Crystal  Case  Theory  Remark  Result
adsorbate-free Al (111) facet  surface Al atom (bonded to 9 Al, and to Al of the adsorbate; level with the adsorbate-free surface's top heavy atom; one of 3 alike) beside the adsorbed product of the step AlMe2* → AlMe* + Me* (earlier: AlMe3 monomer dissociates at its bond to Me), coverage 0.91 per nm²  PBEsol ΔSCF on r2SCAN+rVV10 geometries  its lab check passed, but had no case like this; the product may have lower forms  core-level Al 2p3/2 binding energy (from the Fermi level, calibrated to one measured line) 72.50 eV; core-level Al 2p3/2 binding-energy shift (relative to the substrate's own line) -0.14 eV
hydroxyl-covered α-Al2O3(1-102) bearing 4.1 bridging and 4.1 terminal OH per nm²  surface Al atom (bonded to 4 O, and to O of the adsorbate; 0.7 Å below the adsorbate-free surface's top heavy atom) beside intact adsorbed acetic acid, coverage 0.82 per nm²  PBEsol ΔSCF on r2SCAN+rVV10 geometries  its calibration, in a metal, may not carry over; a bond of the surface opens  core-level Al 2p3/2 binding energy (from the vacuum level of the adsorbate-free surface, calibrated to one measured line) 79.44 eV